Compound & System & Functional & off-centre displacement of the Sr atom at charge +1 [angstrom] \\
\hline
cubic Y$_2$O$_3$ & Sr at the Y position (Sr$_{\mathrm{Y}}$), on the 8a site with 6 O neighbours at a mean 2.28 Å & HSE06 & 0.05 \\